First-principles data

ordered In0.5Al0.5P in P-4m2, P(In) defect by DD-RSH-CAM → PL FWHM (300 K, electron capture, initial charge +2) 0.29 eV